Relaxed structures from a DFT study of the reaction N-H* + SiHMe3 → N-SiMe3* + H2 (first ligand exchange) on β-Si3N4(0001) with 6.0 NH2 and 6.0 NH per nm²

They can include metastable forms, forms that only their symmetry keeps from distorting, and reference structures, such as a clean host or a free molecule. Many lattices were held, and may come from another functional. Learned potentials proposed many of the starting structures, and made any amorphous part.

A slab (3 C, 55 H, 69 N and 46 Si atoms), relaxed in r2SCAN+rVV10 with the first 60 atoms held:
173
Lattice="13.1581 0 0 -6.5791 11.3953 0 0 0 27.5" pbc="T T F"
H 10.907 0.976 6
H 6.859 1.361 6
H 1.971 1.461 6
H 4.328 4.775 6
H 0.28 5.159 6
H 8.55 5.26 6
H -2.251 8.573 6
H 6.859 8.958 6
H 1.971 9.058 6
H 4.546 1.866 6.36
H -0.657 2.727 6.36
H 9.268 3.005 6.359
H -2.033 5.664 6.36
H 5.922 6.525 6.36
H 2.69 6.803 6.359
H 4.546 9.463 6.36
H -0.657 10.323 6.36
H -3.89 10.602 6.359
N 8.772 0 7.197
Si 10.487 0.212 7.197
Si 7.731 1.378 7.197
Si 1.52 2.207 7.197
N -0.203 2.392 7.197
N 4.609 2.426 7.197
N 8.752 2.779 7.197
N 2.193 3.798 7.197
Si 3.908 4.011 7.197
Si 1.152 5.177 7.197
Si 8.099 6.006 7.197
N -1.97 6.225 7.197
N 6.376 6.19 7.197
N 2.173 6.577 7.197
N -4.386 7.597 7.197
Si -2.672 7.809 7.197
Si 7.731 8.975 7.197
Si 1.52 9.804 7.197
N -0.203 9.989 7.197
N 4.609 10.023 7.197
N -4.406 10.375 7.197
N 4.386 0 8.649
N 10.985 1.02 8.649
N 1.97 1.372 8.649
N 6.782 1.406 8.649
Si 5.059 1.591 8.649
Si -1.152 2.42 8.649
Si 9.251 3.586 8.649
N -2.193 3.798 8.649
N 4.406 4.818 8.649
N 0.203 5.205 8.649
N 8.549 5.171 8.649
Si -1.52 5.39 8.649
Si 5.427 6.218 8.649
Si 2.672 7.384 8.649
N 4.386 7.597 8.649
N -2.173 8.617 8.649
N 1.97 8.969 8.649
N 6.782 9.003 8.649
Si 5.059 9.188 8.649
Si -1.152 10.017 8.649
Si -3.908 11.183 8.649
N 8.772 0 10.129
Si 10.493 0.2 10.102
Si 7.738 1.39 10.102
Si 1.506 2.208 10.102
N -0.219 2.391 10.094
N 4.617 2.414 10.094
N 8.759 2.792 10.094
N 2.193 3.798 10.13
Si 3.914 3.998 10.102
Si 1.159 5.188 10.101
Si 8.085 6.007 10.102
N -1.962 6.211 10.094
N 6.36 6.19 10.094
N 2.182 6.589 10.094
N -4.386 7.597 10.13
Si -2.665 7.797 10.102
Si 7.738 8.988 10.102
Si 1.506 9.805 10.1
N -0.219 9.988 10.094
N 4.617 10.01 10.095
N -4.399 10.39 10.094
N 4.386 0.001 11.645
N 10.991 1.002 11.555
N 1.952 1.376 11.555
N 6.795 1.419 11.555
Si 5.076 1.588 11.556
Si -1.163 2.407 11.557
Si 9.246 3.601 11.556
N -2.193 3.797 11.646
N 4.411 4.802 11.556
N 0.216 5.218 11.555
N 8.532 5.175 11.555
Si -1.504 5.384 11.556
Si 5.417 6.207 11.556
Si 2.668 7.399 11.555
N 4.387 7.597 11.649
N -2.167 8.599 11.555
N 1.954 8.972 11.553
N 6.795 9.017 11.555
Si 5.075 9.185 11.557
Si -1.163 10.006 11.555
Si -3.912 11.199 11.556
N -0.157 2.418 12.938
N 4.565 2.454 12.938
N 8.751 2.726 12.937
N 6.423 6.219 12.938
N -2.016 6.25 12.937
N 2.173 6.525 12.939
N -0.158 10.015 12.937
N 4.562 10.05 12.94
N -4.403 10.32 12.936
Si 10.475 0.228 13.018
Si 7.722 1.362 13.018
Si 1.537 2.209 13.017
Si 3.899 4.026 13.018
Si 1.145 5.161 13.017
Si 8.118 6.006 13.018
Si -2.68 7.823 13.018
Si 7.726 8.958 13.016
Si 1.537 9.807 13.012
N 8.771 0 13.173
N 2.194 3.799 13.179
N -4.384 7.596 13.179
H 4.147 1.821 13.622
H 9.51 2.675 13.618
H -0.497 3.095 13.623
H -2.44 5.618 13.618
H 2.932 6.476 13.621
H 6.087 6.901 13.619
H 4.138 9.418 13.621
H -3.644 10.271 13.618
H -0.491 10.703 13.615
N 10.901 1.134 14.426
N 6.73 1.283 14.431
N 2.105 1.377 14.422
N 4.338 4.93 14.425
N 0.141 5.09 14.423
N 8.683 5.173 14.422
N -2.24 8.728 14.423
N 6.72 8.891 14.42
N 2.093 8.98 14.428
H -0.531 5.835 14.548
H -1.261 8.949 14.546
H 6.049 9.639 14.539
H 1.795 0.424 14.558
H 11.879 1.337 14.583
H 6.063 2.027 14.586
H 8.378 4.218 14.554
H 5.32 5.138 14.554
H 1.766 8.031 14.56
H 10.434 0.83 15.271
H 7.229 1.043 15.277
H 2.055 1.912 15.279
H 3.913 4.603 15.282
H 0.637 4.888 15.281
H 8.623 5.705 15.28
H -2.661 8.406 15.285
H 7.208 8.695 15.284
H 1.971 9.536 15.266
H 4.384 9.169 16.259
H 2.303 11.304 16.714
H 5.246 10.62 16.789
C 4.571 9.823 17.117
H 1.629 8.441 17.461
Si 2.973 10.51 17.794
H 5.093 9.236 17.88
C 1.824 9.122 18.295
H 0.861 9.503 18.648
H 10.499 1.105 18.941
H 2.266 8.532 19.105
C 9.872 0.259 19.238
H 8.942 0.661 19.648
H 3.811 11.125 20.044

A slab (3 C, 55 H, 69 N and 46 Si atoms), relaxed in r2SCAN+rVV10 with the first 60 atoms held:
173
Lattice="13.1581 0 0 -6.5791 11.3953 0 0 0 27.5" pbc="T T F"
H 10.907 0.976 6
H 6.859 1.361 6
H 1.971 1.461 6
H 4.328 4.775 6
H 0.28 5.159 6
H 8.55 5.26 6
H -2.251 8.573 6
H 6.859 8.958 6
H 1.971 9.058 6
H 4.546 1.866 6.36
H -0.657 2.727 6.36
H 9.268 3.005 6.359
H -2.033 5.664 6.36
H 5.922 6.525 6.36
H 2.69 6.803 6.359
H 4.546 9.463 6.36
H -0.657 10.323 6.36
H -3.89 10.602 6.359
N 8.772 0 7.197
Si 10.487 0.212 7.197
Si 7.731 1.378 7.197
Si 1.52 2.207 7.197
N -0.203 2.392 7.197
N 4.609 2.426 7.197
N 8.752 2.779 7.197
N 2.193 3.798 7.197
Si 3.908 4.011 7.197
Si 1.152 5.177 7.197
Si 8.099 6.006 7.197
N -1.97 6.225 7.197
N 6.376 6.19 7.197
N 2.173 6.577 7.197
N -4.386 7.597 7.197
Si -2.672 7.809 7.197
Si 7.731 8.975 7.197
Si 1.52 9.804 7.197
N -0.203 9.989 7.197
N 4.609 10.023 7.197
N -4.406 10.375 7.197
N 4.386 0 8.649
N 10.985 1.02 8.649
N 1.97 1.372 8.649
N 6.782 1.406 8.649
Si 5.059 1.591 8.649
Si -1.152 2.42 8.649
Si 9.251 3.586 8.649
N -2.193 3.798 8.649
N 4.406 4.818 8.649
N 0.203 5.205 8.649
N 8.549 5.171 8.649
Si -1.52 5.39 8.649
Si 5.427 6.218 8.649
Si 2.672 7.384 8.649
N 4.386 7.597 8.649
N -2.173 8.617 8.649
N 1.97 8.969 8.649
N 6.782 9.003 8.649
Si 5.059 9.188 8.649
Si -1.152 10.017 8.649
Si -3.908 11.183 8.649
Si 10.492 0.2 10.103
Si 7.738 1.389 10.102
Si 1.504 2.207 10.102
N -0.22 2.39 10.095
N 4.617 2.414 10.092
N 8.761 2.791 10.093
N 2.192 3.798 10.133
Si 3.913 3.998 10.1
Si 1.159 5.189 10.101
Si 8.086 6.007 10.101
N -1.962 6.211 10.094
N 6.361 6.19 10.094
N 2.182 6.591 10.094
N -4.385 7.598 10.132
Si -2.664 7.798 10.103
Si 7.738 8.988 10.101
Si 1.504 9.801 10.108
N -0.219 9.989 10.094
N 4.617 10.01 10.095
N -4.4 10.389 10.093
N 2.193 11.393 10.137
N 4.384 0.001 11.64
N 10.989 0.999 11.559
N 1.948 1.373 11.555
N 6.795 1.423 11.553
Si 5.075 1.586 11.552
Si -1.165 2.406 11.557
Si 9.246 3.6 11.554
N -2.193 3.797 11.644
N 4.412 4.801 11.554
N 0.215 5.219 11.554
N 8.532 5.173 11.554
Si -1.506 5.384 11.554
Si 5.419 6.206 11.555
Si 2.67 7.401 11.553
N 4.388 7.598 11.649
N -2.164 8.599 11.557
N 1.943 8.97 11.569
N 6.796 9.019 11.556
Si 5.076 9.186 11.556
Si -1.163 10.009 11.555
Si -3.912 11.198 11.554
N -0.159 2.421 12.938
N 4.553 2.448 12.93
N 8.755 2.723 12.934
N -2.017 6.248 12.935
N 6.425 6.22 12.937
N 2.2 6.497 12.931
N -0.163 10.039 12.936
N 4.554 10.05 12.939
N -4.399 10.32 12.937
Si 10.469 0.231 13.025
Si 7.717 1.368 13.022
Si 1.534 2.203 13.02
Si 3.895 4.019 13.011
Si 1.142 5.15 13.015
Si 8.12 6.006 13.018
Si -2.676 7.823 13.02
Si 7.731 8.957 13.014
Si 1.528 9.812 13.042
N 8.767 0.004 13.203
N 2.192 3.791 13.181
N -4.381 7.595 13.179
H 4.132 1.813 13.61
H 9.513 2.678 13.616
H -0.497 3.099 13.622
H -2.438 5.615 13.617
H 2.99 6.386 13.573
H 6.094 6.912 13.612
H 4.156 9.409 13.623
H -3.64 10.272 13.618
H -0.509 10.719 13.615
H 1.85 7.899 14.17
N 10.914 1.139 14.424
N 6.695 1.325 14.407
N 2.099 1.371 14.425
N 4.337 4.929 14.417
N 0.139 5.099 14.42
N 8.682 5.174 14.422
N -2.226 8.72 14.427
N 1.987 8.887 14.413
N 6.721 8.883 14.412
H 6.023 2.072 14.514
H 5.318 5.148 14.53
H -0.528 5.851 14.527
H -1.244 8.933 14.548
H 6.054 9.631 14.545
H 1.793 0.417 14.56
H 11.891 1.349 14.571
H 8.372 4.221 14.562
H 10.452 0.865 15.28
H 7.141 1.087 15.281
H 2.038 1.906 15.281
H 3.934 4.58 15.277
H 0.641 4.935 15.283
H 8.642 5.71 15.279
H -2.643 8.397 15.29
H 7.199 8.663 15.275
Si 2.236 9.085 16.104
H 4.498 10.149 16.131
H 4.618 8.387 16.183
H 8.439 0.111 16.479
H 0.312 10.634 16.505
H 2.154 6.658 16.552
C 4.047 9.244 16.555
H 0.539 7.358 16.687
C 1.364 10.585 16.804
C 1.595 7.526 16.92
H 4.174 9.292 17.642
H -1.347 8.551 17.772
H -1.875 9.066 17.871
H 1.404 10.568 17.898
H 1.706 7.557 18.008

A slab (3 C, 55 H, 69 N and 46 Si atoms), relaxed in r2SCAN+rVV10 with the first 60 atoms held:
173
Lattice="13.1581 0 0 -6.5791 11.3953 0 0 0 27.5" pbc="T T F"
H 10.907 0.976 6
H 6.859 1.361 6
H 1.971 1.461 6
H 4.328 4.775 6
H 0.28 5.159 6
H 8.55 5.26 6
H -2.251 8.573 6
H 6.859 8.958 6
H 1.971 9.058 6
H 4.546 1.866 6.36
H -0.657 2.727 6.36
H 9.269 3.005 6.359
H -2.033 5.664 6.36
H 5.922 6.525 6.36
H 2.689 6.803 6.359
H 4.546 9.463 6.36
H -0.657 10.323 6.36
H -3.89 10.602 6.359
N 8.772 0 7.197
Si 10.487 0.212 7.197
Si 7.731 1.379 7.197
Si 1.52 2.207 7.197
N -0.203 2.392 7.197
N 4.609 2.426 7.197
N 8.752 2.779 7.197
N 2.193 3.798 7.197
Si 3.908 4.011 7.197
Si 1.152 5.177 7.197
Si 8.099 6.006 7.197
N -1.97 6.225 7.197
N 6.376 6.191 7.197
N 2.173 6.577 7.197
N -4.386 7.597 7.197
Si -2.672 7.809 7.197
Si 7.731 8.975 7.197
Si 1.52 9.804 7.197
N -0.203 9.989 7.197
N 4.609 10.023 7.197
N -4.406 10.375 7.197
N 4.386 0 8.649
N 10.985 1.02 8.649
N 1.97 1.372 8.649
N 6.783 1.406 8.649
Si 5.059 1.591 8.649
Si -1.152 2.42 8.649
Si 9.251 3.586 8.649
N -2.193 3.799 8.649
N 4.406 4.818 8.649
N 0.203 5.205 8.649
N 8.549 5.171 8.649
Si -1.52 5.389 8.649
Si 5.427 6.218 8.649
Si 2.672 7.384 8.649
N 4.386 7.597 8.649
N -2.173 8.617 8.649
N 1.97 8.969 8.649
N 6.782 9.003 8.649
Si 5.059 9.188 8.649
Si -1.152 10.017 8.649
Si -3.908 11.183 8.649
N 8.772 0 10.133
Si 10.494 0.2 10.102
Si 7.738 1.39 10.101
Si 1.506 2.207 10.102
N -0.219 2.391 10.094
N 4.617 2.412 10.094
N 8.76 2.792 10.094
N 2.193 3.798 10.13
Si 3.913 3.998 10.1
Si 1.159 5.189 10.101
Si 8.085 6.007 10.101
N -1.962 6.212 10.094
N 6.361 6.19 10.094
N 2.181 6.591 10.094
N -4.386 7.598 10.133
Si -2.665 7.797 10.101
Si 7.738 8.988 10.102
Si 1.506 9.805 10.1
N -0.219 9.989 10.094
N 4.618 10.01 10.094
N -4.399 10.39 10.094
N 4.385 0 11.647
N 10.991 1.003 11.555
N 1.952 1.376 11.555
N 6.794 1.42 11.555
Si 5.075 1.587 11.555
Si -1.162 2.409 11.556
Si 9.247 3.602 11.555
N -2.193 3.798 11.647
N 4.412 4.8 11.553
N 0.215 5.22 11.554
N 8.532 5.175 11.554
Si -1.505 5.386 11.555
Si 5.417 6.205 11.556
Si 2.668 7.399 11.555
N 4.386 7.596 11.649
N -2.166 8.6 11.556
N 1.952 8.972 11.554
N 6.795 9.017 11.556
Si 5.075 9.184 11.556
Si -1.163 10.006 11.555
Si -3.913 11.198 11.557
N -0.157 2.42 12.938
N 4.563 2.451 12.937
N 8.754 2.727 12.938
N -2.02 6.249 12.937
N 6.423 6.217 12.937
N 2.178 6.52 12.939
N -0.157 10.022 12.937
N 4.56 10.05 12.937
N -4.406 10.322 12.939
Si 10.477 0.229 13.018
Si 7.723 1.366 13.017
Si 1.538 2.21 13.018
Si 3.899 4.023 13.015
Si 1.143 5.158 13.016
Si 8.117 6.008 13.017
Si -2.681 7.824 13.018
Si 7.723 8.959 13.019
Si 1.538 9.812 13.012
N 8.772 0.004 13.181
N 2.194 3.799 13.175
N -4.386 7.597 13.182
H 4.137 1.818 13.617
H 9.514 2.677 13.617
H -0.491 3.106 13.618
H -2.447 5.615 13.614
H 2.955 6.443 13.599
H 6.084 6.898 13.618
H 4.138 9.418 13.618
H -3.648 10.276 13.621
H -0.492 10.71 13.614
N 10.916 1.133 14.424
N 6.72 1.294 14.423
N 2.104 1.383 14.425
N 4.335 4.931 14.414
N 0.141 5.085 14.42
N 8.681 5.176 14.424
N -2.237 8.726 14.424
N 6.717 8.885 14.423
N 2.103 8.965 14.409
H -0.544 5.819 14.541
H 1.815 7.998 14.485
H -1.257 8.944 14.544
H 1.793 0.432 14.567
H 11.896 1.348 14.552
H 6.044 2.036 14.551
H 8.372 4.223 14.558
H 5.313 5.139 14.563
H 6.047 9.631 14.553
H 10.489 0.808 15.281
H 7.214 1.088 15.281
H 2.053 1.926 15.278
H 3.867 4.657 15.268
H 0.643 4.896 15.279
H 8.621 5.713 15.279
H -2.652 8.393 15.284
H 7.209 8.675 15.281
H 1.987 9.459 15.284
H 3.832 7.466 15.9
H 0.615 7.381 16.276
H 2.324 4.969 16.82
C 3.905 7.217 16.962
H 4.827 6.645 17.104
C 0.83 7.204 17.334
H 4.008 8.154 17.522
Si 2.426 6.258 17.577
H -0.018 6.656 17.755
H 0.878 8.177 17.834
C 2.639 5.832 19.386
H 3.544 5.242 19.555
H 1.789 5.255 19.762
H 2.718 6.74 19.993

A slab (3 C, 55 H, 69 N and 46 Si atoms), relaxed in r2SCAN+rVV10 with the first 60 atoms held:
173
Lattice="13.1581 0 0 -6.5791 11.3953 0 0 0 27.5" pbc="T T F"
H 10.907 0.976 6
H 6.859 1.361 6
H 1.971 1.461 6
H 4.328 4.775 6
H 0.28 5.159 6
H 8.55 5.26 6
H -2.251 8.573 6
H 6.859 8.958 6
H 1.971 9.058 6
H 4.546 1.866 6.36
H -0.657 2.727 6.36
H 9.269 3.005 6.359
H -2.033 5.664 6.36
H 5.922 6.525 6.36
H 2.689 6.803 6.359
H 4.546 9.463 6.36
H -0.657 10.323 6.36
H -3.89 10.602 6.359
N 8.772 0 7.197
Si 10.487 0.212 7.197
Si 7.731 1.379 7.197
Si 1.52 2.207 7.197
N -0.203 2.392 7.197
N 4.609 2.426 7.197
N 8.752 2.779 7.197
N 2.193 3.798 7.197
Si 3.908 4.011 7.197
Si 1.152 5.177 7.197
Si 8.099 6.006 7.197
N -1.97 6.225 7.197
N 6.376 6.191 7.197
N 2.173 6.577 7.197
N -4.386 7.597 7.197
Si -2.672 7.809 7.197
Si 7.731 8.975 7.197
Si 1.52 9.804 7.197
N -0.203 9.989 7.197
N 4.609 10.023 7.197
N -4.406 10.375 7.197
N 4.386 0 8.649
N 10.985 1.02 8.649
N 1.97 1.372 8.649
N 6.783 1.406 8.649
Si 5.059 1.591 8.649
Si -1.152 2.42 8.649
Si 9.251 3.586 8.649
N -2.193 3.799 8.649
N 4.406 4.818 8.649
N 0.203 5.205 8.649
N 8.549 5.171 8.649
Si -1.52 5.389 8.649
Si 5.427 6.218 8.649
Si 2.672 7.384 8.649
N 4.386 7.597 8.649
N -2.173 8.617 8.649
N 1.97 8.969 8.649
N 6.782 9.003 8.649
Si 5.059 9.188 8.649
Si -1.152 10.017 8.649
Si -3.908 11.183 8.649
N 8.773 0 10.133
Si 10.494 0.2 10.102
Si 7.739 1.39 10.101
Si 1.505 2.208 10.101
N -0.219 2.391 10.094
N 4.617 2.413 10.093
N 8.76 2.792 10.094
N 2.193 3.798 10.13
Si 3.913 3.998 10.1
Si 1.159 5.189 10.101
Si 8.085 6.007 10.101
N -1.962 6.211 10.093
N 6.36 6.19 10.094
N 2.181 6.591 10.095
N -4.386 7.597 10.132
Si -2.665 7.797 10.101
Si 7.738 8.988 10.101
Si 1.506 9.805 10.101
N -0.218 9.989 10.094
N 4.618 10.009 10.095
N -4.399 10.39 10.094
N 4.386 0.001 11.644
N 10.992 1.001 11.557
N 1.952 1.377 11.555
N 6.795 1.421 11.555
Si 5.075 1.587 11.554
Si -1.162 2.408 11.557
Si 9.247 3.601 11.555
N -2.193 3.797 11.646
N 4.412 4.801 11.553
N 0.215 5.219 11.554
N 8.531 5.174 11.555
Si -1.505 5.385 11.554
Si 5.416 6.206 11.555
Si 2.667 7.399 11.557
N 4.386 7.596 11.649
N -2.166 8.599 11.555
N 1.952 8.972 11.556
N 6.795 9.018 11.556
Si 5.075 9.183 11.556
Si -1.164 10.006 11.554
Si -3.912 11.199 11.555
N -0.157 2.422 12.939
N 4.56 2.45 12.935
N 8.755 2.724 12.937
N -2.02 6.249 12.935
N 6.422 6.216 12.937
N 2.174 6.524 12.94
N -0.16 10.021 12.936
N 4.558 10.046 12.939
N -4.401 10.322 12.937
Si 10.476 0.225 13.019
Si 7.724 1.364 13.017
Si 1.537 2.211 13.018
Si 3.897 4.024 13.014
Si 1.143 5.162 13.018
Si 8.117 6.008 13.017
Si -2.681 7.823 13.016
Si 7.727 8.961 13.016
Si 1.534 9.807 13.015
N 8.771 0 13.181
N 2.194 3.801 13.179
N -4.385 7.597 13.18
H 4.132 1.818 13.614
H 9.516 2.673 13.616
H -0.49 3.109 13.618
H -2.445 5.615 13.614
H 2.929 6.48 13.627
H 6.084 6.899 13.616
H 4.135 9.412 13.618
H -3.642 10.274 13.618
H -0.496 10.705 13.615
N 10.916 1.129 14.424
N 6.719 1.294 14.422
N 2.103 1.38 14.423
N 4.347 4.92 14.423
N 0.132 5.085 14.419
N 8.679 5.176 14.423
N -2.238 8.725 14.423
N 6.725 8.888 14.42
N 2.088 8.978 14.429
H 11.896 1.347 14.55
H 6.04 2.034 14.542
H -0.54 5.834 14.526
H -1.257 8.935 14.546
H 1.793 0.426 14.554
H 8.375 4.22 14.554
H 5.334 5.093 14.562
H 1.781 8.021 14.556
H 6.044 9.625 14.551
H 10.491 0.806 15.283
H 7.213 1.096 15.282
H 2.033 1.915 15.279
H 3.895 4.603 15.271
H 0.65 4.94 15.277
H 8.621 5.709 15.281
H -2.657 8.391 15.281
H 7.211 8.674 15.281
H 1.974 9.514 15.28
H 5.062 7.267 16.094
H 2.204 6.366 16.273
H 4.134 8.726 16.379
C 4.479 7.801 16.849
Si 3.044 6.766 17.439
H 4.356 4.653 17.633
H 5.144 8.062 17.68
H 1.539 8.619 18.133
C 3.666 5.209 18.275
H 2.846 4.537 18.545
C 1.964 7.736 18.62
H 1.131 7.133 18.991
H 4.207 5.457 19.194
H 2.538 8.08 19.487

A slab (3 C, 55 H, 69 N and 46 Si atoms), relaxed in r2SCAN+rVV10 with the first 60 atoms held:
173
Lattice="13.1581 0 0 -6.5791 11.3953 0 0 0 27.5" pbc="T T F"
H 10.907 0.976 6
H 6.859 1.361 6
H 1.971 1.461 6
H 4.328 4.775 6
H 0.28 5.159 6
H 8.55 5.26 6
H -2.251 8.573 6
H 6.859 8.958 6
H 1.971 9.058 6
H 4.546 1.866 6.36
H -0.657 2.727 6.36
H 9.269 3.005 6.359
H -2.033 5.664 6.36
H 5.922 6.525 6.36
H 2.689 6.803 6.359
H 4.546 9.463 6.36
H -0.657 10.323 6.36
H -3.89 10.602 6.359
N 8.772 0 7.197
Si 10.487 0.212 7.197
Si 7.731 1.379 7.197
Si 1.52 2.207 7.197
N -0.203 2.392 7.197
N 4.609 2.426 7.197
N 8.752 2.779 7.197
N 2.193 3.798 7.197
Si 3.908 4.011 7.197
Si 1.152 5.177 7.197
Si 8.099 6.006 7.197
N -1.97 6.225 7.197
N 6.376 6.191 7.197
N 2.173 6.577 7.197
N -4.386 7.597 7.197
Si -2.672 7.809 7.197
Si 7.731 8.975 7.197
Si 1.52 9.804 7.197
N -0.203 9.989 7.197
N 4.609 10.023 7.197
N -4.406 10.375 7.197
N 4.386 0 8.649
N 10.985 1.02 8.649
N 1.97 1.372 8.649
N 6.783 1.406 8.649
Si 5.059 1.591 8.649
Si -1.152 2.42 8.649
Si 9.251 3.586 8.649
N -2.193 3.799 8.649
N 4.406 4.818 8.649
N 0.203 5.205 8.649
N 8.549 5.171 8.649
Si -1.52 5.389 8.649
Si 5.427 6.218 8.649
Si 2.672 7.384 8.649
N 4.386 7.597 8.649
N -2.173 8.617 8.649
N 1.97 8.969 8.649
N 6.782 9.003 8.649
Si 5.059 9.188 8.649
Si -1.152 10.017 8.649
Si -3.908 11.183 8.649
N 8.772 0 10.131
Si 10.493 0.2 10.102
Si 7.739 1.39 10.1
Si 1.505 2.207 10.102
N -0.219 2.39 10.095
N 4.617 2.413 10.094
N 8.761 2.792 10.093
N 2.192 3.798 10.132
Si 3.913 3.998 10.101
Si 1.159 5.189 10.101
Si 8.085 6.007 10.101
N -1.962 6.211 10.094
N 6.36 6.19 10.094
N 2.181 6.59 10.094
N -4.386 7.597 10.132
Si -2.665 7.797 10.1
Si 7.738 8.988 10.101
Si 1.506 9.805 10.101
N -0.219 9.989 10.094
N 4.618 10.01 10.094
N -4.399 10.39 10.095
N 4.386 0.001 11.649
N 10.991 1.002 11.556
N 1.951 1.376 11.556
N 6.795 1.421 11.553
Si 5.076 1.588 11.556
Si -1.163 2.407 11.557
Si 9.247 3.602 11.554
N -2.192 3.798 11.646
N 4.41 4.801 11.555
N 0.215 5.218 11.555
N 8.532 5.174 11.554
Si -1.504 5.385 11.555
Si 5.416 6.206 11.555
Si 2.667 7.399 11.556
N 4.386 7.597 11.648
N -2.167 8.6 11.554
N 1.951 8.971 11.555
N 6.794 9.017 11.555
Si 5.074 9.184 11.556
Si -1.163 10.007 11.555
Si -3.912 11.199 11.556
N -0.158 2.417 12.939
N 4.561 2.454 12.937
N 8.755 2.727 12.936
N -2.02 6.249 12.936
N 6.421 6.216 12.938
N 2.175 6.522 12.937
N -0.158 10.022 12.938
N 4.561 10.049 12.938
N -4.405 10.32 12.938
Si 10.475 0.227 13.019
Si 7.725 1.366 13.014
Si 1.537 2.208 13.019
Si 3.897 4.026 13.017
Si 1.144 5.161 13.017
Si 8.115 6.005 13.017
Si -2.686 7.821 13.012
Si 7.722 8.959 13.017
Si 1.538 9.807 13.018
N 8.77 0.001 13.178
N 2.192 3.798 13.182
N 8.77 7.595 13.18
H 4.139 1.82 13.617
H 9.514 2.677 13.618
H -0.497 3.098 13.621
H -2.446 5.614 13.614
H 2.936 6.472 13.617
H 6.084 6.899 13.618
H 4.138 9.416 13.62
H -3.645 10.268 13.618
H -0.481 10.729 13.601
N 10.908 1.131 14.426
N 6.719 1.294 14.412
N 2.106 1.375 14.423
N 4.335 4.932 14.422
N 0.14 5.09 14.422
N 8.681 5.176 14.424
N -2.236 8.73 14.412
N 6.719 8.885 14.422
N 2.096 8.974 14.425
H -0.535 5.832 14.548
H 1.795 8.016 14.545
H -1.252 8.955 14.498
H 1.799 0.42 14.554
H 11.888 1.335 14.568
H 6.048 2.036 14.555
H 8.373 4.222 14.56
H 5.316 5.138 14.554
H 6.045 9.628 14.554
H 10.463 0.815 15.279
H 7.185 1.025 15.268
H 2.05 1.906 15.282
H 3.903 4.61 15.279
H 0.633 4.883 15.281
H 8.623 5.713 15.28
H -2.617 8.385 15.284
H 7.21 8.669 15.279
H 2.008 9.504 15.283
H -1.871 11.018 15.838
H -0.229 8.32 16.455
H 4.914 0.997 16.925
H 1.025 11.013 16.854
C -1.716 11.3 16.883
C -0.219 8.665 17.493
H -2.599 10.988 17.451
Si -0.177 10.532 17.608
H 0.656 8.224 17.98
H -1.11 8.266 17.988
C 0.028 11.059 19.391
H 6.658 0.753 19.479
H 0.941 10.647 19.83
H -0.817 10.718 19.997
